Simulation summary

Crystal & Case & Functional & Remark & Result \\
\hline
amorphous In-Ga-Zn-O (In:Ga:Zn = 3:1:2) & In atom (bonded to 6 O; 3.75 Å from the defect) at interstitial H (charge -1; as H on metal; nearest metals Zn at 1.7 Å, In at 1.9 Å, In at 2.2 Å, In at 2.8 Å and In at 3.2 Å) & LAK on r²SCAN geometries & such values missed their lab check, which had only other elements; a learned potential made the glass; usually not the lowest form at this charge & quadrupole coupling constant C_Q of ¹¹⁵In -203 MHz \\
metathesis reaction Mo(CH$_{3}$)$_{3}$F$_{3}$ + Al(CH$_{3}$)$_{3}$ → Mo(CH$_{3}$)$_{4}$F$_{2}$ + Al(CH$_{3}$)$_{2}$F in the gas phase & - & CCSD(T)//ωB97X-D3(BJ) & not checked against measurements & enthalpy change from reactants to products at 298 K -91.0 kJ/mol \\